Computed values

Pd2Mn (space group Pnma, no. 62); r²SCAN; width of the photon-energy range with indefinite permittivity 0.00 eV; chroma 1; L* 81; a* 1; CIELAB yellow-blue coordinate b* -1; smallest eigenvalue of the plasma frequency tensor 3.23 eV
ordered AlSb0.5As0.5 (space group I-42d, no. 122), temperature: 300; Boltzmann equation in PBEsol; isotropic average of κ_ph at room temperature from the Peierls-Boltzmann equation at the PBEsol level 29.92 W/m·K; smallest eigenvalue of κ_lat (PBEsol, phonon BTE, T = 300 K) 28.16 W/m·K; κ_L,max/κ_L,min at room temperature from the PBEsol phonon BTE 1.09; phonon ⟨Γ/ω⟩ at room temperature (PBEsol, BTE) 0.32 %; fraction of lattice thermal conductivity due to wave-like tunneling at room temperature from the Boltzmann transport equation with PBEsol 0.59 %
NiSbO4 (space group Cmmm, no. 65); r²SCAN; 633 nm reflectivity contrast between light polarizations 19 points; average interband ε_2 from 800 to 2500 nm 4.8; mean absorption cross section per unit volume of a small sphere in water at wavelengths from 700 to 1350 nm 15.5 μm² per μm³; mean absorption cross section per unit volume of a small sphere in water at wavelengths from 400 to 700 nm 10.8 μm² per μm³
Ni5Li2O9 (space group P1, no. 1); r²SCAN; TDDFT absorption depth at 30.4 nm 12.3 nm; TDDFT absorption depth at 58.4 nm 6.6 nm; reflectivity at 30.4 nm (TDDFT) 1.51 %; reflectivity at 58.4 nm (TDDFT) 12.2 %
Sb2SeCl (space group R-3m, no. 166); r²SCAN+rVV10; net magnetic moment μ 0.00 μB per atom
HgZnSi2As4 (space group I-4); r²SCAN+rVV10; formation energy from the elements -0.14 eV per atom
AgLaCa2F8 (space group I4/mmm, no. 139), temperature: 300, mass of: Ag, mass: 197.0; Boltzmann equation in r²SCAN, with Ag's mass set to 197; orientation-averaged phonon thermal conductivity at room temperature from the Boltzmann transport equation using r²SCAN and a modified mass for one element 2.43 W/m·K; largest eigenvalue of κ_lat (r2SCAN, phonon BTE, T = 300 K, one element's mass altered) 2.47 W/m·K; lattice thermal conductivity along the least conductive direction at room temperature (BTE, r2SCAN, one element's atomic mass modified) 2.35 W/m·K; lattice thermal conductivity anisotropy κ_max/κ_min at room temperature with one element's mass changed (BTE, r2SCAN) 1.05; mean phonon thermal conductivity of the isotopically pure crystal at room temperature from the Boltzmann transport equation in r2SCAN, with the mass of one element altered 2.43 W/m·K; mean relative phonon linewidth at room temperature (BTE, r2SCAN, one element's mass changed) 5.00 %
AlCuZr4 (space group I422, no. 97); r²SCAN; mean atomic volume 19.9 Å³/atom
Ni5SrAs3 (space group Cmcm, no. 63); r²SCAN; bulk modulus B 133 GPa
NbTl3S4 (space group I-43m, no. 217); the Bethe-Salpeter equation for an X-ray absorption spectrum (on r²SCAN's bands); σ_abs at the first S K-edge XAS peak (BSE) 0.28 Mb
Co2FeB (space group Pnma, no. 62), (120) surface plane; r²SCAN; work function Φ 4.50 eV
Cd2O3H2 (space group P-3m1, no. 164); r²SCAN, of the electrons alone, at long wavelengths; double refraction 0.217; index of refraction 1.991
NbTi5C3 (space group C2/m, no. 12); r²SCAN; calculated bandgap 0.00 eV
V2LiF7 (space group C2/c, no. 15); r²SCAN; r2SCAN BTE mean free path Λ_50 at 50% thermal conductivity accumulation at room temperature 11.9 nm; four-phonon contribution to the total scattering rate of heat-carrying phonons at room temperature (BTE, r2SCAN) 9.7 %
ZnIr2Y2 (space group Immm, no. 71); r²SCAN; rigidity modulus 44 GPa; modulus of elasticity 117 GPa
CaAl9TiO15(BO3) (space group P63/m), element: Ca; r²SCAN, harmonic; min ω_opt(Γ) (r2SCAN, < 0 if imaginary) 17 cm-1; ω_max(Γ) (r2SCAN, no LO-TO splitting) 1342 cm-1; ω_min at cell-doubling q-points (r2SCAN, negative if imaginary) 28 cm-1; wavenumber of the largest imaginary mode at the r²SCAN level (written as negative, 0 if absent) 0 cm-1; highest phonon frequency calculated with r2SCAN 1364 cm-1; centre of gravity of the r²SCAN vibrational density of states 496 cm-1
La6TcCo (space group P-31m); isotropic Eliashberg theory in r²SCAN; superconducting critical temperature T_c from the isotropic Eliashberg equations 3.2 K
SnGeO3 (space group R-3, no. 148); Meep, on r²SCAN+rVV10 with the gap of HSE06; metalens zone efficiency at 633 nm 34.5 %
In4ZnP4S (space group R3m, no. 160); r²SCAN; density ρ 4.58 g/cc; energy relative to the most stable decomposition products 37 meV/atom; cohesive energy (E_coh) 3.22 eV per atom
MnCu4In (space group P63mc), (10-12) surface; r²SCAN; surface energy γ 1.55 J/m^2
AuCu3-type Pd3Mg, (110) surface plane; r²SCAN; surface energy γ 1.57 J/m^2
Y2TiO5 (space group Pnma); HSE06; HSE06 lattice thermal conductivity along the most conductive direction at room temperature 3.82 W/m·K
Laves phase CsBi2 (space group Fd-3m); r²SCAN+rVV10; net magnetic moment μ 0.00 μB per atom
RuEuB4 (space group Pbam, no. 55), (041) surface plane; r²SCAN; work function Φ 3.72 eV